According to DFT (r2SCAN), a vacancy of W next to interstitial H in 2H-WSe2 [P63/mmc] (remark: at or just beyond a band edge in HSE06) has a transition level above valence band (-2/-3) of 1.27 eV.
According to DFT (r2SCAN), a (100) slab of ZrCu2Zn [Fm-3m] (terminated by half a plane of Cu, with ZrZn beneath) has a tensile surface stress averaged over directions of 1.8 N/m.
At the r2SCAN+rVV10 with HSE06 band edges level, the point defect F_S in BiS2 [C2/m] (Wyckoff position 4i (0.16, 0, 0.84), at the chemical potential limit that most favours the defect) shows a formation energy with Fermi level at valence band top (charge +1) of 0.02 eV and a formation energy with Fermi level at valence band top (charge -1) of 2.94 eV.
According to hybrid DFT (HSE06), the (111) surface of Cu2CdSiSeS3 [Cm] (ending in Cu over S, from the bulk band edges) has an electron affinity of 3.89 eV.
According to DFT (r2SCAN), the (111) surface of Ba2CaTeO6 [Fm-3m] (ending in half a plane of Ca over Ba, from the bulk band edges) has an ionization energy of 3.48 eV.
According to DFT (r2SCAN), a (100) slab of G-phase Ti6Co7Al16 (terminated by 4 Al, with Ti beneath) has a work function of 4.25 eV.
According to r2SCAN+rVV10, beta-SnS has a nearest neighbours (Sn–S) of 2.57 Å.
According to DFT (r2SCAN), a (010) slab of Ca2AgSi3 [Fmmm] (terminated by half a plane of Ca, with AgSi3 beneath) has a surface energy of 1.13 J/m2.
According to r2SCAN with HSE06 band edges, the point defect V_B in Pb2(BO3)Br [P321] (in the growth limit that most favours this defect) (remark: further charges may be stable) has a formation energy with Fermi level in mid gap of 2.44 eV.
At the hybrid DFT (HSE06) level, the point defect Eu_Li in (H3O)LiSO4 [Pna2_1] (remark: further charges may be stable) shows a transition level above valence band (+2/+1) of 2.38 eV, a transition level below conduction band (+2/+1) of 5.32 eV, a transition level above valence band (+1/0) of 7.19 eV and a transition level below conduction band (+1/0) of 0.50 eV.
According to r2SCAN+rVV10, a randomly mixed alloy of BN0.875P0.125 [P6_3/mmc] (remark: The cell didn't keep the structure that is given, since its atoms moved up to 1.7 Å from their sites, so its values are those of a distorted form) has a formation energy of -1.12 eV/atom.
At the hybrid DFT (HSE06) level, the point defect V_Si in InSiSe3 [P-31m] (remark: further charges may be stable) shows a transition level above valence band (+2/+1) of 0.57 eV, a transition level below conduction band (+2/+1) of 1.07 eV, a transition level above valence band (+1/0) of 0.83 eV, a transition level below conduction band (+1/0) of 0.80 eV, a transition level above valence band (0/-2) of 1.29 eV and a transition level below conduction band (0/-2) of 0.34 eV.
According to DFT (r2SCAN), the (001) surface of Mn4As3 [C2/m] (ending in half a plane of Mn over Mn and As) has a work function of 3.91 eV.
According to DFT (r2SCAN), the (102) surface of chalcopyrite CuGaSe2 [I-42d] (ending in CuGaSe2 over CuGaSe2) has a calculated gap at face of 0.57 eV.
At the DFT (r2SCAN) level, a random alloy of Lu0.7Bi1.3Sn2O7 [Fd-3m] (remark: The cell didn't keep the structure that is given, since the atoms of one kind of site moved 0.27 Å together, so its values are those of a distorted form) shows a formation energy of -2.03 eV/atom.
At the r2SCAN+rVV10 level, ScSbSe3 [P2_1/m] shows an exfoliation energy of 16.4 meV/Å², an exfoliation energy of 45 meV/atom and an exfoliation energy from a better stacking of 17.2 meV/Å².